First-principles data

AuNi₇ in Fm3̄m, constrained to the CuNi₇ lattice
functional: MACE-MPA-0 (machine-learned potential)
shear modulus (Hill average): 109.0 GPa
Young's modulus (Hill average): 290.4 GPa
elastic constant C11: 371.1 GPa
elastic constant C12: 246.1 GPa
elastic constant C44: 158.2 GPa
Poisson's ratio (Hill average): 0.332

AlGa₅P₃As₃ in Cm, uniaxial [100] strain of -2%
functional: HSE06@PBE
calculated band gap: 1.8 eV

ZnCuH₃ in Pm3̄m, pressurized to 3 GPa
functional: DFT-PBE
volume: 8 Å³/atom

Ta₆C₂N in P312, biaxial ε∥ = +1.5%, (0001) plane
functional: DFT-PBE
lattice constant a: 5.460 Å
lattice constant c: 4.888 Å
density: 14.79 g/cm³
mean distance to the nearest neighbour: 2.190 Å
shortest distance from Ta to its first shell of neighbours: 2.188 Å
longest distance from Ta to its first shell of neighbours: 2.200 Å

AlFeBi₂O₆ in P4/mmm
functional: revPBE
remark: doubtful
largest spin moment on one atom: 2.297 μB

In2Al3Sb5 in R3m
functional: DFT-PBEsol
formation energy: -0.1 eV/atom

ordered Ge₁.₅Si₁.₅N₄ in Cc, biaxial ε∥ = -0.75%, (001) plane
functional: DFT (r2SCAN)
calculated smallest direct gap: 3.818 eV

VMo₂WTe₈ in Pmm2
functional: DFT (LDA)
volume: 23 Å³/atom

RuNiSi2 in P21, +0.8% biaxial strain in the (100) plane
functional: PET-OMat-S (machine-learned potential)
energy relative to the unstrained cell: 1.722 meV/atom
mean in-plane stress, positive in tension: 2.666 GPa

SnSrO₃ in Imma, uniaxial [100] strain of +1.6%
functional: PET-OMat-S (machine-learned potential)
energy relative to the unstrained cell: 2.227 meV/atom
uniaxial stress, positive in tension: 3.217 GPa

Mo₂WTaP₄ in Pmm2
functional: DFT (r2SCAN)
lattice constant a: 3.211 Å
lattice constant b: 3.253 Å
lattice constant c: 11.32 Å
density: 9.555 g/cm³
mean distance to the nearest neighbour: 2.467 Å
shortest distance from Mo to its first shell of neighbours: 2.454 Å

ordered Ge₀.₅Si₀.₅O₂ in P321
functional: SCAN
remark: doubtful
hole mass (harmonic mean over directions): 2.139 m_e

AlIn₅P₆ in Cm
functional: AM05
electron effective mass: 0.08 m_e

Sr3HfTi2O9 in P-3m1, -3% biaxial strain in the (0001) plane
functional: DFT-PBEsol
energy relative to the unstrained cell: 25.62 meV/atom
mean in-plane stress, positive in tension: -11.09 GPa

Mo₂WTa₂ in Fmmm, uniaxial [001] strain of +1.6%
functional: LDA (VWN)
density of states within about 0.2 eV of the Fermi level: 0.547 states/eV per atom

InBAsSb in R3m
functional: DFT-PBE
remark: doubtful
density of states within about 0.2 eV of the Fermi level: 0.321 states/eV per atom